Simulation summary

amorphous Ta0.7Sr0.3O2.05/germanium interface by dielectric-dependent PBE0 (remark: a learned potential made the glass; this method failed its lab check) → theoretical electronic band gap of the insulating layer 6.129 eV
amorphous Si0.6Ga0.4O1.8/4H-SiC interface by dielectric-dependent PBE0 (remark: a learned potential made the glass) → theoretical electronic band gap of the insulating layer 7.314 eV
amorphous Zr0.9Al0.1O1.19N0.51/gallium nitride interface by dielectric-dependent PBE0 (remark: a learned potential made the glass) → theoretical electronic band gap of the insulating layer 3.822 eV
amorphous B0.9Si0.1O1.13N0.28/gallium arsenide interface by dielectric-dependent PBE0 (remark: a learned potential made the glass; this method failed its lab check) → theoretical electronic band gap of the insulating layer 8.468 eV
amorphous P0.6Zr0.4O2.3/4H-SiC interface by dielectric-dependent PBE0 (remark: a learned potential made the glass) → theoretical electronic band gap of the insulating layer 7.579 eV
amorphous Si0.8Zr0.2O2 on monolayer WSe2 by dielectric-dependent PBE0 (remark: a learned potential made the glass; this method failed its lab check) → theoretical electronic band gap of the insulating layer 8.981 eV
amorphous ZrxHf1−xO2 (x = 0.6)/4H-SiC interface by dielectric-dependent PBE0 (remark: a learned potential made the glass) → theoretical electronic band gap of the insulating layer 5.632 eV
amorphous Sc0.8B0.2O1.5/InGaAs2 interface by dielectric-dependent PBE0 (remark: a learned potential made the glass; this method failed its lab check) → theoretical electronic band gap of the insulating layer 6.429 eV
amorphous Al0.6Ti0.4O1.7/4H-SiC interface by dielectric-dependent PBE0 (remark: a learned potential made the glass) → theoretical electronic band gap of the insulating layer 5.855 eV
amorphous Zn0.9Hf0.1O0.8N0.2/germanium interface by dielectric-dependent PBE0 (remark: a learned potential made the glass; this method failed its lab check) → theoretical electronic band gap of the insulating layer 2.528 eV
amorphous Hf0.6Pr0.4O1.31N0.33/1L-MoSe2 interface by dielectric-dependent PBE0 (remark: a learned potential made the glass; this method failed its lab check; 4f levels left out) → theoretical electronic band gap of the insulating layer 4.391 eV
amorphous CaMgO2 on monolayer MoS2 by dielectric-dependent PBE0 (remark: a learned potential made the glass; this method failed its lab check) → theoretical electronic band gap of the insulating layer 5.274 eV
amorphous Nb0.9Zr0.1O2.45/1L-WSe2 interface by dielectric-dependent PBE0 (remark: a learned potential made the glass; this method failed its lab check) → theoretical electronic band gap of the insulating layer 5.380 eV
amorphous Ca0.6Sc0.4O1.2/gallium nitride interface by dielectric-dependent PBE0 (remark: a learned potential made the glass) → theoretical electronic band gap of the insulating layer 5.518 eV
amorphous Y0.6Al0.4O0.91N0.39/silicon interface by dielectric-dependent PBE0 (remark: a learned potential made the glass; this method failed its lab check) → theoretical electronic band gap of the insulating layer 4.288 eV
amorphous Ge0.8Al0.2O1.9/gallium nitride interface by dielectric-dependent PBE0 (remark: a learned potential made the glass) → theoretical electronic band gap of the insulating layer 6.558 eV